Task: estimate the r²SCAN result for InGaCrAlO6 in R3 (spin spiral, turn angle 120°).
Answer: computed band gap 2.6 eV

Task: estimate the LDA result for SbSe2 in Pa-3 (remark: doubtful: it includes the strain energy of another functional's geometry).
Answer: energy relative to the C2/m structure 188.5 meV/atom

Q: What does rVV10 give for ordered Na0.5Li0.5NbS2 in P-3m1?
A: The volume is 17 Å³/atom.

Q: What does HSE06 give for wurtzite CdSe in P63mc (under uniaxial strain of -2.4% in the [1-100] direction)?
A: The computed smallest direct gap is 1.467 eV, the hole mass (harmonic mean over directions) is 0.313 m_e, the energy relative to the unstrained cell is 2.365 meV/atom and the uniaxial stress, positive in tension is -1.054 GPa.
As measured, unstrained CdSe (P63mc) has a hole mass of 0.6 m_e. As measured, unstrained CdSe (hexagonal, P63mc) has a band gap of 1.74 eV.

Q: What does SCAN give for Ba2ZnSeO6 in Fm-3m?
A: The computed band gap is 0.0 eV.

Task: estimate the rev-vdW-DF2 result for PS2 in P-3m1.
Answer: density of states within about 0.2 eV of the Fermi level 0.366 states/eV per atom, mean Fermi velocity 5.839 10⁵ m/s, shear modulus (Hill average) 23.34 GPa, Young's modulus (Hill average) 59.96 GPa, elastic constant C11 157.3 GPa and elastic constant C12 63.67 GPa

Q: What does PBEsol+DMFT give for FeRhPt in I4mm (+3.6% shear deformation between [001] and [100]) (remark: not the ground state)?
A: The largest lasting moment of a d shell in the paramagnet is 2.243 μB and the largest instantaneous moment of a d shell is 2.636 μB.

Task: estimate the PBEsol result for Mn3Co4Ni5 in Pmm2.
Answer: density of states within about 0.4 eV of the Fermi level 1.398 states/eV per atom, spin polarisation near the Fermi level 27.91 % and largest spin moment on one atom 2.592 μB

Q: What does WC give for CoIr3 in Pm-3m (ε_biax = -2.4% in the (001) plane)?
A: The density of states within about 0.2 eV of the Fermi level is 1.385 states/eV per atom and the mean Fermi velocity is 4.098 10⁵ m/s.

Task: estimate the r²SCAN result for Zr3InN2 in P63/mmc (under 8 GPa pressure).
Answer: density of states within about 0.4 eV of the Fermi level 0.449 states/eV per atom

Q: What does SevenNet-0 (machine-learned potential) give for Sc3Co4Cu in R-3m (remark: without LO-TO splitting)?
A: The top optical phonon is 289 cm-1.

Q: What does optB88-vdW give for Mg4IrNiIn2 in P-6m2?
A: The density of states within about 0.2 eV of the Fermi level is 0.549 states/eV per atom.